formula & space group & method & result \\
\hline
CoC$_8$O$_4$F$_4$·4H$_2$O & No. 2 & r2SCAN+U+rVV10 & saturation magnetization 0.13 T \\
Fe$_2$Ni$_3$Pt$_3$ & No. 47 & DFT-r2SCAN & saturation magnetization 1.17 T; spin polarisation P(E$_F$) -59 % \\
Na$_3$TiP$_3$O$_9$N & No. 1 & r2SCAN+U & saturation magnetization 0.054 T \\
AgNb$_2$F$_{12}$ & No. 2 & r2SCAN+rVV10 & saturation magnetization 0.056 T \\